Calculated properties

* Cu interstitial in a-Ru50Ti50, seeded in the largest open-volume sites and relaxed, site-averaged: RPBE on r²SCAN geometries (remark: the same calculation in r2SCAN missed its lab check; a learned potential made the glass; some hops don't start from their lowest state; the glass settled further at some sites; single hops understate the barrier to diffusion) barrier of the easiest single hop 0.88 eV
* an extra Mo atom in amorphous Hf41Si11N48, relaxed from the largest voids, mean over sites: RPBE on r²SCAN geometries (remark: the same calculation in r2SCAN missed its lab check; a learned potential made the glass; single hops understate the barrier to diffusion) barrier of the easiest single hop 1.52 eV, solution energy at the easiest hop's saddle (against bulk Mo) 2.97 eV